First-principles data

- TiCoNi3Si10 in R3m: PET-OMat-S (machine-learned potential) volume per atom 14 A^3/atom